Calculated properties

HfZrO4 (space group Cmmm), Bi on Hf's site
functional: r2SCAN
distance between Bi and its nearest neighbor O in the +1 charge state: 2.10 Å
Δr(Bi) from the lattice site, q = +1: 0.00 Å